Calculations on one impact of a neutral 25 eV Ar atom on Si(100)-(2×1) with H-saturated dimers (1 H on each dimer Si) (incident along the normal, on a line that passes 1.92 Å from Si 1.2 Å below the top and 0.14 Å from Si 2.5 Å below the top, slab at 0 K, depths below the host's highest atom, negative above it) with r2SCAN molecular dynamics (remark: one trajectory, not a mean) yield a kinetic energy of the impinging particle at a simulation time of 40.2 fs of 5.22 eV, a kinetic energy of the impinging particle at a simulation time of 42.1 fs of 3.12 eV, a kinetic energy of the impinging particle at a simulation time of 166.7 fs of 0.07 eV, a kinetic energy of the impinging particle at a simulation time of 292.1 fs of 0.14 eV, a kinetic energy of the impinging particle at a simulation time of 417.5 fs of 0.03 eV and a kinetic energy of the impinging particle at a simulation time of 542.9 fs of 0.01 eV.